formula & case & theory & remark & metastable charge-state transition level (−/2−) referenced to the VBM [eV] & metastable charge-state transition level (−/2−) under the CBM [eV] & metastable charge-state transition level (2−/3−) referenced to the VBM [eV] & metastable charge-state transition level (2−/3−) under the CBM [eV] \\
\hline
beta-Si₃N₄ & pair made of a nitrogen-site vacancy and phosphorus incorporated on the silicon sublattice & hybrid DFT (HSE06) & P_Si–v_N can rearrange into a lower defect & 4.26 & 1.52 & 4.14 & 1.64 \\